Calculated properties

Within HSE06, an N vacancy with added OH near the interface of Al2O3 on GaN(0001) (d = 1.5 Å into GaN, interface 1: Ga-polar GaN(0001)/Al2O3) (remark: one site in one model; shallow levels aren't counted; the passivant doesn't stay bonded at the defect) is found to have a stable charge with the Fermi level at the VBM of GaN of 2 e and a stable charge with the Fermi level at the CBM of GaN of 0.00 e.

a vacant N site close to the coherent, pseudomorphic Al0.5Ga0.5N/GaN(0001) interface (GaN (000-1) N-face against Al0.5Ga0.5N, interface 2, 3.6 Å into GaN, site bonded to 4 Ga) was studied in TASK (remark: one site in one model; shallow levels aren't counted), where its stable charge with the Fermi level at the VBM of GaN equals 1 e and its stable charge with the Fermi level at the CBM of GaN equals -1 e.

Within r2SCAN, a Ga vacancy near the HfO2/GaN(0001) interface (d = 0.9 Å from interface 1 into GaN, (0001) Ga-face of GaN abutting HfO2, NN: 3 N + 1 O) (remark: one site in one model; shallow levels aren't counted; the defect moves or rebonds away from this site; includes a wider rearrangement of the stack) is found to have a stable charge with the Fermi level at the VBM of GaN of 4 e and a stable charge with the Fermi level at the CBM of GaN of -3 e.

Within TASK, an N vacancy with added H near the interface of pseudomorphic Al0.25Ga0.75N on GaN(0001) (1.6 Å into the Al0.25Ga0.75N from interface 2, the N face, (000-1), of GaN against Al0.25Ga0.75N) (remark: one site in one model; shallow levels aren't counted; the passivant doesn't stay bonded at the defect) is found to have a stable charge with the Fermi level at the VBM of GaN of 2 e and a stable charge with the Fermi level at the CBM of GaN of 0.00 e.